At the r2SCAN+rVV10 with HSE06 band edges level, the ZrS₂/WSeTe vdW heterojunction (remark: unreliable, as it has next to no gap) shows an electron barrier from the lower sheet into the upper of -1.318 eV. According to r2SCAN+rVV10 with HSE06 band edges, the Mo₀.₂₅W₀.₇₅Te₂/MoSe₂ vdW heterojunction has an electron barrier from the lower sheet into the upper of 0.155 eV. At the r2SCAN+rVV10 with HSE06 band edges level, the GaSe/CdPSe₃ vdW heterojunction shows an electron barrier from the lower sheet into the upper of 0.498 eV. According to r2SCAN+rVV10 with HSE06 band edges, the WSTe/MoS₂ vdW heterojunction has an electron barrier from the lower sheet into the upper of 1.104 eV. At the r2SCAN+rVV10 with HSE06 band edges level, the PtSeS/BiOBr vdW heterojunction shows an electron barrier from the lower sheet into the upper of 0.220 eV. At the r2SCAN+rVV10 with HSE06 band edges level, HfNI on HfS2 shows an electron barrier from the lower sheet into the upper of 1.004 eV. At the r2SCAN+rVV10 with HSE06 band edges level, the ZrNI/Mo₀.₇₅W₀.₂₅S₂ vdW heterojunction shows an electron barrier from the lower sheet into the upper of -0.153 eV. According to r2SCAN+rVV10 with HSE06 band edges, the GaS/WSSe vdW heterojunction has an electron barrier from the lower sheet into the upper of -0.196 eV. According to r2SCAN+rVV10 with HSE06 band edges, the MoTe₂/PtSeS vdW heterojunction has an electron barrier from the lower sheet into the upper of 0.698 eV. According to r2SCAN+rVV10 with HSE06 band edges, the Mo₀.₅W₀.₅S₂/WS₂ vdW heterojunction has an electron barrier from the lower sheet into the upper of -0.221 eV. At the r2SCAN+rVV10 with HSE06 band edges level, the MgPSe₃/WSe₂ vdW heterojunction shows an electron barrier from the lower sheet into the upper of -0.053 eV. At the r2SCAN+rVV10 with HSE06 band edges level, the MoSe₂/WS₂ vdW heterojunction shows an electron barrier from the lower sheet into the upper of -0.026 eV. According to r2SCAN+rVV10 with HSE06 band edges, Mo0.75W0.25Se2 on MoSSe has an electron barrier from the lower sheet into the upper of -0.090 eV. At the r2SCAN+rVV10 with HSE06 band edges level, the GaSe/WTeS vdW heterojunction shows an electron barrier from the lower sheet into the upper of 1.021 eV. At the r2SCAN+rVV10 with HSE06 band edges level, the Mo₀.₇₅W₀.₂₅S₂/WSSe vdW heterojunction shows an electron barrier from the lower sheet into the upper of -0.725 eV. According to r2SCAN+rVV10 with HSE06 band edges, the WSi₂N₄/SnSe vdW heterojunction has an electron barrier from the lower sheet into the upper of 0.139 eV. According to r2SCAN+rVV10 with HSE06 band edges, the WTeSe/MoTeSe vdW heterojunction has an electron barrier from the lower sheet into the upper of 0.239 eV. According to r2SCAN+rVV10 with HSE06 band edges, the WSe₂/ZrSe₃ vdW heterojunction has an electron barrier from the lower sheet into the upper of 1.033 eV. At the r2SCAN+rVV10 with HSE06 band edges level, the PtSeTe/MoSeS vdW heterojunction shows an electron barrier from the lower sheet into the upper of 0.529 eV. At the r2SCAN+rVV10 with HSE06 band edges level, the MgPSe₃/MoSi₂N₄ vdW heterojunction shows an electron barrier from the lower sheet into the upper of 0.047 eV. At the r2SCAN+rVV10 with HSE06 band edges level, MoTe2 on CdPSe3 shows an electron barrier from the lower sheet into the upper of 0.149 eV. At the r2SCAN+rVV10 with HSE06 band edges level, the SnSe₂/WSe₂ vdW heterojunction shows an electron barrier from the lower sheet into the upper of -1.494 eV. At the r2SCAN+rVV10 with HSE06 band edges level, the PtSSe/PtSe₂ vdW heterojunction shows an electron barrier from the lower sheet into the upper of 0.207 eV. At the r2SCAN+rVV10 with HSE06 band edges level, SnS on ZrS2 (remark: unreliable, as it has next to no gap) shows an electron barrier from the lower sheet into the upper of 1.614 eV.